First-principles data

Compound & Space group & Theory & Formation energy per atom [eV atom⁻¹] \\
\hline
Hf$_5$ZrC$_3$O$_2$ & P1, #1 & PBEsol & -1.60 \\